Calculated properties

elementary step HCN* + * → CN* + H* on C54-TiSi₂(111) with Si termination by rev-vdW-DF2 -> C-H bond length in the transition state (breaking bond) 1.73 Å, magnitude of the TS imaginary frequency with the slab atoms held fixed 909 cm^-1, net adsorbate charge at the transition state from Bader analysis -2.50 e, zero-point energy correction to the forward activation energy -0.18 eV
the reaction Mo(C6H6)2* → Mo(cyclo[CCHCHCHCHCH])(C6H6)* + H* on Mo(110) precovered with 4.6 O per nm², 1.75 nm² cell by rev-vdW-DF2 -> C-H bond length in the transition state (breaking bond) 1.65 Å, magnitude of the TS imaginary frequency with the slab atoms held fixed 1091 cm^-1, net adsorbate charge at the transition state from Bader analysis -0.78 e, zero-point energy correction to the forward activation energy -0.17 eV
formation of cyclo[CH₂CH₂CHCHCH]* and H* from cyclo[CH₂CH₂CH₂CHCH]* on the NiAl(110) facet with Al/Ni termination by rev-vdW-DF2 -> C-H bond length in the transition state (breaking bond) 1.68 Å, magnitude of the TS imaginary frequency with the slab atoms held fixed 665 cm^-1, net adsorbate charge at the transition state from Bader analysis -0.42 e, zero-point energy correction to the forward activation energy -0.20 eV
formation of cyclo[C(CH₃)CH₂CH₂CH₂CH₂]* and H* from cyclo[CH(CH₃)CH₂CH₂CH₂CH₂]* on the Al₃Sc(111) facet with Al/Sc termination by rev-vdW-DF2 -> C-H bond length in the transition state (breaking bond) 1.94 Å, magnitude of the TS imaginary frequency with the slab atoms held fixed 375 cm^-1, net adsorbate charge at the transition state from Bader analysis -0.95 e, zero-point energy correction to the forward activation energy -0.23 eV
reaction Ru(EtCp)2* → Ru(cyclo[C(CHCH3)CHCHCHCH])(EtCp)* + H* on Ru(0001) precovered with 0.6 (EtCp) per nm², supercell area of 1.59 nm² by rev-vdW-DF2 -> C-H bond length in the transition state (breaking bond) 1.44 Å, magnitude of the TS imaginary frequency with the slab atoms held fixed 833 cm^-1, net adsorbate charge at the transition state from Bader analysis -0.13 e, zero-point energy correction to the forward activation energy -0.15 eV
reaction Ru(tmm)(CO)3* → Ru(CH2C(CH)CH2)(CO)3* + H* on Ru/Si-terminated CsCl-type RuSi(110) precovered with 2.4 tmm per nm², 1.7 nm² cell, tmm: trimethylenemethane by rev-vdW-DF2 -> C-H bond length in the transition state (breaking bond) 1.75 Å, magnitude of the TS imaginary frequency with the slab atoms held fixed 651 cm^-1, net adsorbate charge at the transition state from Bader analysis -0.36 e, zero-point energy correction to the forward activation energy -0.16 eV
*CH₃OH → *CH₂OH + *H over Rh(111) by rev-vdW-DF2 -> C-H bond length in the transition state (breaking bond) 1.47 Å, magnitude of the TS imaginary frequency with the slab atoms held fixed 918 cm^-1, net adsorbate charge at the transition state from Bader analysis 0.02 e, zero-point energy correction to the forward activation energy -0.17 eV
bond-breaking step that turns adsorbed CH₃C(CH)CH₂ into adsorbed CH₃C(CH)CH plus hydrogen adatom on Al/Ir-terminated IrAl(110) by rev-vdW-DF2 -> C-H bond length in the transition state (breaking bond) 1.53 Å, magnitude of the TS imaginary frequency with the slab atoms held fixed 852 cm^-1, net adsorbate charge at the transition state from Bader analysis -0.66 e, zero-point energy correction to the forward activation energy -0.14 eV
*CH₂C → *CHC + *H over Ir(111) by rev-vdW-DF2 -> C-H bond length in the transition state (breaking bond) 1.60 Å, magnitude of the TS imaginary frequency with the slab atoms held fixed 1003 cm^-1, net adsorbate charge at the transition state from Bader analysis -0.40 e, zero-point energy correction to the forward activation energy -0.20 eV
CH₃* + O* → CH₂* + OH* step on the (111) surface of Ni by rev-vdW-DF2 -> C-H bond length in the transition state (breaking bond) 1.46 Å, d_TS(H-O), forming bond 1.27 Å, magnitude of the TS imaginary frequency with the slab atoms held fixed 1600 cm^-1, net adsorbate charge at the transition state from Bader analysis -1.03 e, zero-point energy correction to the forward activation energy -0.14 eV
H atom transfer from adsorbed CHC to the Si-terminated (112) surface of tetragonal MoSi₂, leaving C2* by rev-vdW-DF2 -> C-H bond length in the transition state (breaking bond) 1.87 Å, magnitude of the TS imaginary frequency with the slab atoms held fixed 891 cm^-1, net adsorbate charge at the transition state from Bader analysis -2.63 e, zero-point energy correction to the forward activation energy -0.18 eV
*CHNH → *CNH + *H over W(110) by rev-vdW-DF2 -> C-H bond length in the transition state (breaking bond) 1.59 Å, magnitude of the TS imaginary frequency with the slab atoms held fixed 893 cm^-1, net adsorbate charge at the transition state from Bader analysis -1.31 e, zero-point energy correction to the forward activation energy -0.14 eV
cyclo[C(CH₂CH₃)CH₂CH₂CH₂CH](ads) → cyclo[C(CH₂CH₃)CH₂CH₂CHCH](ads) + H(ads) over Si-terminated NiSi₂ (111) by rev-vdW-DF2 -> C-H bond length in the transition state (breaking bond) 1.38 Å, magnitude of the TS imaginary frequency with the slab atoms held fixed 763 cm^-1, net adsorbate charge at the transition state from Bader analysis -0.49 e, zero-point energy correction to the forward activation energy -0.18 eV
dissociation of adsorbed CH₃N(CH₂)CH₂ into CH₃N(CH)CH₂* and H* on Al-terminated RuAl(100) by rev-vdW-DF2 -> C-H bond length in the transition state (breaking bond) 1.67 Å, magnitude of the TS imaginary frequency with the slab atoms held fixed 616 cm^-1, net adsorbate charge at the transition state from Bader analysis -1.59 e, zero-point energy correction to the forward activation energy -0.16 eV
bond-breaking step that turns adsorbed CH₃CHC into adsorbed CH₂CHC plus hydrogen adatom on Co/Si-terminated CoSi(100) by rev-vdW-DF2 -> C-H bond length in the transition state (breaking bond) 1.56 Å, magnitude of the TS imaginary frequency with the slab atoms held fixed 757 cm^-1, net adsorbate charge at the transition state from Bader analysis -1.59 e, zero-point energy correction to the forward activation energy -0.13 eV
H-loss step CH₃CH₂CH₃* → CH₃CH₂CH₂* + H* on the ScSi(010) slab (Sc/Si-terminated, bulk cell edges c < a < b) by rev-vdW-DF2 (remark: the program warned about an electronic state) -> C-H bond length in the transition state (breaking bond) 1.73 Å, magnitude of the TS imaginary frequency with the slab atoms held fixed 1005 cm^-1, net adsorbate charge at the transition state from Bader analysis -0.73 e, zero-point energy correction to the forward activation energy -0.22 eV